Simulation summary

1. Ta2NbWCo8 [P3m1], neutral W_Ta center (next to 12 Co, 3 Ta and 1 W), 36 atoms per supercell: PBEsol+DMFT largest lasting moment of a d shell in the paramagnet 0.409 μB, largest instantaneous moment of a d shell 1.747 μB
2. LiBa2ReN4 [P21/m], Lu substituting for Ba (4-fold site), 1 in 8: hybrid DFT (HSE06) theoretical widest gap near the Fermi level 2.656 eV, theoretical gap between filled and empty levels 0.000 eV
3. Y4RuCu2Zn [R-3m], (11-20) surface, 12.2 Å film: vdW-DF2 work function 3.6 eV
4. europium stannate (Eu2Sn2O7) [Fd-3m], neutral V_O center (next to 4 Eu), 44-atom cell, μ_i = μ_i(pure element): SevenNet-l3i5 (machine-learned potential) defect formation energy 2.5 eV
5. Pt2NiAg [R-3m], (11-20) surface, 5.5 Å film: EAM (force field) surface energy 2.1 J/m2
6. SrInBi2 [P4/mmm], neutral In_i center, 32 atoms per supercell: DFT (r2SCAN) density of states within about 0.4 eV of the Fermi level 0.432 states/eV per atom
7. Sr4SbP2 [I-42d], neutral Xe_i center, 28 atoms per supercell: hybrid DFT (HSE06) (remark: doubtful: the cells may differ in a second way, such as a distortion that only some of them made, so their differences needn't come from the stated change) density of states within about 0.4 eV of the Fermi level 0.002 states/eV per atom
8. Hf4MoGe3 [C2/c], Si substituting for Ge (next to 2 Ge and 8 Hf), 1 in 12: DFT (r2SCAN) lattice constant a 11.66 Å, lattice constant b 10.40 Å, lattice constant c 5.265 Å, mean distance from the doped site to its 10 nearest neighbours 2.715 Å, change in volume per atom -0.349 %